DFT (r2SCAN) gives Ag1 Ba2 O6 Te1 (I4/m) a volumetric mass density of 6.82 g cm⁻³ and a crystal binding energy relative to isolated atoms of 4.51 eV/atom.
Boltzmann equation in PET-MAD, on a structure that the potential relaxed and DFT didn't gives Bi1 Cs1 O2 (C2/c) (temperature: 300) an average κ_L at room temperature (MLIP, BTE) of 1.23 W m-1 K-1, a lattice contribution to the thermal conductivity at room temperature, maximum over all directions (Boltzmann transport, machine-learnt potential) of 2.16 W m-1 K-1, a smallest principal value of the MLIP-based BTE lattice thermal conductivity tensor at room temperature of 0.48 W m-1 K-1, a lattice thermal conductivity anisotropy ratio κ_max/κ_min at room temperature (BTE, machine-learned potential) of 4.49, a MLIP-BTE average κ_lat at room temperature with no isotope scattering of 1.23 W m-1 K-1 and an avg. phonon linewidth/frequency (300 K, BTE, ML potential) of 4.8 %.
DFT (r2SCAN) predicts that YRu2B2C (I4/mmm) has a formation enthalpy of -0.37 eV/atom.
DFT (r2SCAN) predicts that sodium lanthanum titanate (NaLaTi₂O₆) (R3) has a volumetric mass density of 5.08 g cm⁻³ and a crystal binding energy relative to isolated atoms of 6.46 eV/atom.
DFT (r2SCAN) gives double perovskite Ba₂YSbO₆ an ion-clamped dielectric constant of 3.95, a lowest optical phonon frequency at Γ of 26 cm^-1 and a max. Gamma-point phonon frequency (incl. LO/TO splitting) of 760 cm^-1.
hybrid DFT (HSE06) predicts that KBr2Cl (P4/mmm) has a calculated minimum direct band gap of 2.81 eV.
r2SCAN+rVV10 predicts that Ge3 Ni1 P4 (P4̄3m) has a volumetric mass density of 4.45 g cm⁻³, a formation energy with respect to competing phases of 17 meV per atom and a crystal binding energy relative to isolated atoms of 4.07 eV/atom.
DFT (r2SCAN) predicts that zirconium selenite (Zr(SeO₃)₂) (P3̄) has a formation enthalpy of -1.76 eV/atom. As measured, Zr(SeO3)2 (phase not stated) has a formation enthalpy of -1609.5 kJ/mol (298.15 K, HF solution calorimetry).